Computed values

When the V-Ir-Pt compound V₂Ir₉Pt (P4/mmm) is calculated with DFT (r2SCAN), the zz component of the Pt electric-field-gradient tensor in its principal axis system is 5.63 ×10²¹ V/m² and the asymmetry parameter of the electric field gradient at Pt is 0.00.

When HfCuAu2 (Pmmn) is calculated with DFT (r2SCAN), the zz component of the Au electric-field-gradient tensor in its principal axis system is 9.33 ×10²¹ V/m², the asymmetry parameter of the electric field gradient at Au is 0.16, the absolute value of the nuclear quadrupole coupling constant of gold is 123 MHz and the highest Au NQR frequency is 61.9 MHz.

We ran DFT (r2SCAN) on the Y-Pt-Cu-In compound Y₃Pt₂CuIn₃ (P6̄2m) and found that its zz component of the Pt electric-field-gradient tensor in its principal axis system is 38.4 ×10²¹ V/m² and its asymmetry parameter of the electric field gradient at Pt is 0.00.

When RbFeOsP₂ (rubidium iron osmium phosphide) (I4̄m2) is calculated with DFT (r2SCAN), the zz component of the Os electric-field-gradient tensor in its principal axis system is 13.9 ×10²¹ V/m², the asymmetry parameter of the electric field gradient at Os is 0.00, the absolute value of the nuclear quadrupole coupling constant of osmium is 288 MHz and the highest Os NQR frequency is 144 MHz.